Calculated properties

AgGeSiAsP2 in P1, No. 1
functional: SevenNet-0 (machine-learned potential)
remark: doubtful: it relaxed to a cell whose proportions differ from the given one's by over 8%
volume: 21.5 Å³/atom